DFT results

formula & symmetry & method & result \\
\hline
MnCoP₂ & Pmc2₁ & r²SCAN & largest spin moment within a sphere 1.79 μB; best other order less best altermagnet -114 meV per magnetic atom \\
CuFeIBr₃ & P1 & r2SCAN+U+rVV10 & largest spin moment within a sphere 3.80 μB \\
Tl2PbCu(NO2)6 & Fmmm & r2SCAN+U & largest spin moment within a sphere 0.56 μB \\
Tl₂CuCdF₆ & I4/mmm & r2SCAN+U & largest spin moment within a sphere 0.81 μB \\
Ca₂Fe₂As₂N & C2/m & r²SCAN & largest spin moment within a sphere 2.68 μB \\
Tl₄La₃PuS₈ & R3̄m & r2SCAN+rVV10 & largest spin moment within a sphere 4.74 μB \\
Tl2HgPdF6 & Fm-3m & r²SCAN & largest spin moment within a sphere 1.30 μB \\
Mn(BH4)2 & P-4n2 & r²SCAN & largest spin moment within a sphere 4.00 μB; mean spin splitting in the top 1 eV of filled states 0.007 eV; mean spin splitting in the bottom 1 eV of empty states 0.006 eV; best other order less best altermagnet 1.2 meV per magnetic atom \\
maricite-type sodium manganese(II) phosphate & - & r2SCAN+U & largest spin moment within a sphere 4.19 μB; mean spin splitting in the top 1 eV of filled states 0.005 eV; mean spin splitting in the bottom 1 eV of empty states 0.008 eV; best other order less best altermagnet 0.8 meV per magnetic atom \\
CrAl₂ & Pnma & r²SCAN & largest spin moment within a sphere 2.95 μB; best other order less best altermagnet -177 meV per magnetic atom \\
Cr₂RhIr & Pmm2 & r²SCAN & largest spin moment within a sphere 2.58 μB \\
Y₂ScZn₂ & P4/mbm & r²SCAN & largest spin moment within a sphere 0.26 μB \\
NiGaAtO₆ & P3̄1c & r2SCAN+U & largest spin moment within a sphere 1.73 μB; mean spin splitting in the top 1 eV of filled states 0.014 eV; mean spin splitting in the bottom 1 eV of empty states 0.005 eV; best other order less best altermagnet 2.2 meV per magnetic atom \\
AlNbVO6 & P42nm & r2SCAN+U & largest spin moment within a sphere 0.81 μB; mean spin splitting in the top 1 eV of filled states 0.039 eV; mean spin splitting in the bottom 1 eV of empty states 0.063 eV; best other order less best altermagnet -0.2 meV per magnetic atom \\
NiAlCr₄S₈ & F4̄3m & r²SCAN & largest spin moment within a sphere 2.70 μB \\
Y₂FeIrAl₄ & Amm2 & r²SCAN & largest spin moment within a sphere 2.29 μB \\